Calculated properties

We ran harmonic transition-state theory on RPBE//rev-vdW-DF2 on the ALD surface step MoO₂Br₂* + H* → MoO₂Br* + HBr* on Mo(110) with 5.3 nm⁻² of preadsorbed H (1.12 nm² cell) (remark: it may split as it lands; no saddle, and the path may rise further; may be too fast, as any rise to the separated fragments isn't counted) and found that its log10 of the forward rate constant in s⁻¹ (200 °C, per site at unit coverages) is -11.3, its log10 of the forward rate constant in s⁻¹ (300 °C, per site at unit coverages) is -6.9 and its log10 of the forward rate constant in s⁻¹ (400 °C, per site at unit coverages) is -3.8.
We ran harmonic transition-state theory on r²SCAN+rVV10//rev-vdW-DF2 on the reaction CH3CH2CHC* → CH3CHCHC* + H* on Ru(10-11) (remark: the same calculation in rev-vdW-DF2 missed its lab check on barriers) and found that its log10 of the forward rate constant in s⁻¹ (200 °C) is 12.2, its log10 of the forward rate constant in s⁻¹ (300 °C) is 12.3, its log10 of the forward rate constant in s⁻¹ (400 °C) is 12.4 and its log10 of the backward rate constant in s⁻¹ (300 °C, per site at unit coverages) is 6.2.
We ran harmonic transition-state theory on RPBE//rev-vdW-DF2 on the elementary step CH₂N* + * → HCN* + H* on Rh(111) and found that its log10 of the forward rate constant in s⁻¹ (200 °C) is 5.4, its log10 of the forward rate constant in s⁻¹ (300 °C) is 6.8, its log10 of the forward rate constant in s⁻¹ (400 °C) is 7.8 and its log10 of the backward rate constant in s⁻¹ (300 °C, per site at unit coverages) is 6.7.
We ran harmonic transition-state theory on r²SCAN+rVV10//rev-vdW-DF2 on the reaction NH* + O* → OH* + N* on Mo/N-terminated β-Mo2N(001) (remark: the same calculation in rev-vdW-DF2 missed its lab check on barriers; the barrier may be too low, as DFT didn't follow the whole path; a much lower path may exist) and found that its log10 of the forward rate constant in s⁻¹ (200 °C, per site at unit coverages) is 0.9, its log10 of the forward rate constant in s⁻¹ (300 °C, per site at unit coverages) is 2.9, its log10 of the forward rate constant in s⁻¹ (400 °C, per site at unit coverages) is 4.4 and its log10 of the backward rate constant in s⁻¹ (300 °C, per site at unit coverages) is 5.0.
We ran harmonic transition-state theory on r²SCAN+rVV10//rev-vdW-DF2 on the reaction CH2* + O* → CH* + OH* on Ir(211) (remark: the same calculation in rev-vdW-DF2 missed its lab check on barriers) and found that its log10 of the forward rate constant in s⁻¹ (200 °C, per site at unit coverages) is -3.8, its log10 of the forward rate constant in s⁻¹ (300 °C, per site at unit coverages) is -0.9, its log10 of the forward rate constant in s⁻¹ (400 °C, per site at unit coverages) is 1.1 and its log10 of the backward rate constant in s⁻¹ (300 °C, per site at unit coverages) is -2.3.
We ran harmonic transition-state theory on optB88-vdW//rev-vdW-DF2 on the elementary step COOH* + * → CO₂* + H* on Ni(111) (remark: the same calculation in rev-vdW-DF2 missed its lab check on barriers) and found that its log10 of the forward rate constant in s⁻¹ (200 °C) is 5.2, its log10 of the forward rate constant in s⁻¹ (300 °C) is 6.6, its log10 of the forward rate constant in s⁻¹ (400 °C) is 7.7 and its log10 of the backward rate constant in s⁻¹ (300 °C, per site at unit coverages) is 2.1.
When the reaction SiCl3CH3* → CH3* + SiCl3* on Si-terminated Mo3Si(110) is calculated with harmonic transition-state theory on optB88-vdW//rev-vdW-DF2 (remark: the same calculation in rev-vdW-DF2 missed its lab check on barriers; only an estimate, as no saddle converged; further bonds break past the saddle), the log10 of the forward rate constant in s⁻¹ (200 °C) is -1.6, the log10 of the forward rate constant in s⁻¹ (300 °C) is 0.9, the log10 of the forward rate constant in s⁻¹ (400 °C) is 2.6, the log10 of the backward rate constant in s⁻¹ (300 °C, per site at unit coverages) is -5.1 and the log10 of the reaction probability per collision from the gas (300 °C) is -10.6.